According to r2SCAN+U, PbMo(BO3)2 (R-3, rhombohedral) has an energy above hull of 42 meV/atom, a density of 5.84 g/cm³ and a formation energy with spin-orbit coupling of -2.190 eV/atom. At the r2SCAN meta-GGA level, Na3Sr7Pt2 (Cmmm) shows a unscreened plasma energy of free electrons of 2.81 eV, a least unscreened plasma energy over polarisations of 2.43 eV, a lowest plasmon of 5.39 eV, a plasmonic quality −ε1/ε2 at 633 nm of 1.5, a sunlight absorbed by an opaque piece of 35 % and a daylight through a 10 nm film of 64 %. At the r2SCAN meta-GGA level, Fe3Ir (Immm, orthorhombic) shows a states at Fermi level with spin-orbit coupling of 0.39 per eV per atom and a cohesive energy with spin-orbit coupling of 5.21 eV/atom. At the r2SCAN shifted to the HSE06 gap level, CsC2N7O6 (P-1, triclinic) shows a refractive index at 589 nm (at 46° from c) of 1.65, a refractive index at 589 nm (at 24° from b) of 1.69 and a refractive index at 589 nm (at 47° from a) of 1.80. At the r2SCAN meta-GGA level, ZrTi2Pd4As4 (Pm, monoclinic) shows a shear modulus of 54.6 GPa, a Young's modulus of 145 GPa, a Poisson ratio of 0.32, a density of 8.02 g/cm³, a hydrostatic bulk modulus of 135 GPa and a universal anisotropy index of 0.24. At the r2SCAN meta-GGA level, K4AgF5 (I4/m, tetragonal) shows a formation energy of -2.56 eV/atom. At the r2SCAN meta-GGA level, Y4Ir3Ge (Pmm2, orthorhombic) shows a resistivity times mean free path along worst axis of 77.2 ×10⁻¹⁶ Ω m². According to r2SCAN meta-GGA, Hf2BSe (R-3m) has a reflectance (450 nm) of 35 %, a reflectance (550 nm) of 38 %, a reflectance (633 nm) of 41 % and a reflectance (650 nm) of 41 %. According to r2SCAN meta-GGA, LiPa5Se8 (I-4) has a nearest neighbours (Li–Se) of 2.78 Å and a nearest neighbours (Pa–Se) of 2.89 Å. At the r2SCAN+U level, Sr10FeRu4O20 (I4/m, tetragonal) shows a bulk modulus of 140 GPa. According to r2SCAN+rVV10, Cu2(NO3)4·5H2O (C2/c, monoclinic) has a formation energy of -0.74 eV/atom. According to r2SCAN meta-GGA, Ba2Mg3AlGe4 (P-4m2, tetragonal) has an electrons per atom (filled shells, Ba 5p) of 6.0, a band centre from the Fermi level (filled shells, Ba 5p) of -13.99 eV, an electrons per atom (filled shells, Al 3p) of 2.1, a band centre from the Fermi level (filled shells, Al 3p) of -4.30 eV, an electrons per atom (filled shells, Ge 4s) of 1.7 and a band centre from the Fermi level (filled shells, Ge 4s) of -8.44 eV. According to r2SCAN+rVV10, C12H18BrN4O3Re (P-1, triclinic) has a nearest neighbours (N–H) of 1.02 Å, a nearest neighbours (H–C) of 1.08 Å, a nearest neighbours (C–O) of 1.16 Å, a nearest neighbours (N–C) of 1.35 Å, a nearest neighbours (Re–C) of 1.90 Å and a nearest neighbours (H–Br) of 2.28 Å. At the r2SCAN meta-GGA level, La2Ni3RuP4 (P-4m2, tetragonal) shows a states at the Fermi level of 0.32 per eV per atom. According to r2SCAN+U, manganese(IV) selenite (P21/c, monoclinic) has an elastic constant (C11) of 148 GPa, an elastic constant (C12) of 30.3 GPa, an elastic constant (C13) of 19.5 GPa, an elastic constant (C22) of 38.6 GPa, an elastic constant (C23) of 31.4 GPa and an elastic constant (C33) of 62.6 GPa. According to r2SCAN+rVV10, Ba5ZnI4 (I4/m) has a nearest neighbours (Ba–Zn) of 3.28 Å and a nearest neighbours (Ba–I) of 3.49 Å. According to r2SCAN meta-GGA, Y4ScIn5 (P4/mmm, tetragonal) has an interband ε2 (3 eV) of 12 and an interband ε2 (5 eV) of 6.6. According to r2SCAN meta-GGA, Ca2Pd3AuSb4 (P-4m2, tetragonal) has an interband ε2 (3 eV) of 10 and an interband ε2 (5 eV) of 7.6. At the r2SCAN meta-GGA level, Sc6C2NSe3 (C2/m) shows a mean Bader charge (Sc) of 1.74 e, a mean Bader charge (C) of -2.22 e, a mean Bader charge (N) of -1.95 e and a mean Bader charge (Se) of -1.35 e. According to r2SCAN meta-GGA, SrZnPdF6 (P312) has a Curie Weiss temperature of -1.0 K. According to r2SCAN shifted to the HSE06 gap, Ba3GaO4F (I4/mcm, tetragonal) has an onset of direct absorption at 1 per μm of 5.87 eV, a calculated onset above band gap of 0.20 eV, an onset of direct absorption at 10 per μm of 6.27 eV, a direct absorption at 589 nm of 0.00 per μm and an efficiency of an ideal solar cell 0.5 μm thick by direct absorption of 0.0 %. According to r2SCAN meta-GGA, La2Ni2Ga (Immm, orthorhombic) has a resistivity times mean free path along worst axis of 17.5 ×10⁻¹⁶ Ω m². According to r2SCAN+rVV10, Tl2US3 (P21/m, monoclinic) has a hole mass (along b) of 1.1 m_e. According to r2SCAN with spin–orbit coupling, Cd(NO3)(OH) (P21/c, monoclinic) has a valence spin splitting of 0.00 meV, a valence spin splitting coefficient α of 0.00 eV Å, a conduction spin splitting of 0.00 meV and a conduction spin splitting coefficient α of 0.00 eV Å.